DFT results

## clean NiSi(010) slab (Miller indices referred to the Pnma cell with b shortest), surface Ni atom (bonded to 4 Si, and to 2 C of the adsorbate; 0.3 Å above the adsorbate-free surface's top heavy atom) beside intact adsorbed thiophene, θ = 0.89 nm⁻²
PBEsol ΔSCF on r²SCAN+rVV10 geometries results
remark: its lab check passed, but had no case like this; the thin slab distorts; the surface is metastable, as it has a lower form
Ni 2p3/2 CLS relative to the substrate component: -0.48 eV